Simulation summary

rev-vdW-DF2//r²SCAN+rVV10 run on a-Ta2O5 (4.7 OH/nm²), reaction [C5H13O2Si]* + Ru(tmm)(CO)3 → [C5H13O2Si]Ru(tmm)(CO)2* + CO (Ru(tmm)(CO)3 = tricarbonyl(trimethylenemethane)ruthenium) at a full inhibitor layer of trimethoxy(propyl)silane (bound by Si(nPr)(OMe)3 + H* → SiC5H13O2* + CH4O; 1.6 per nm²), 1.27 nm² cell (remark: not checked against measurements; an unconfirmed saddle; one patch of a glass that a learned potential made; the slab has a lower form) finished: transition-state level, with the zero of energy at the separated reactants = 1.29 eV, activation barrier relative to the adsorbed state = 1.91 eV